At the HSE06 level, BaAlCuAs2 (I-4m2, #119) shows a calculated energy gap of 0.5 eV.
At the HSE06@PBE level, rocksalt BaTe (Fm-3m, #225) shows a calculated energy gap of 2.2 eV.
According to SCAN+rVV10, Sc2Te3 (P21/m, #11) has a formation energy of -1.3 eV per atom.
According to HSE06, NbIrPb (F-43m, #216) has a calculated min. direct gap of 1.924 eV.